Simulation summary

compound, space group, system, functional, energy difference ΔE with respect to the P-3m1 arrangement having 33% dissimilar-atom pairs [meV per atom]
Ba2PbS3, "P-3m1, trigonal", P3m1 atomic arrangement with 33% mixed pairs, RPA@r2SCAN, -0.058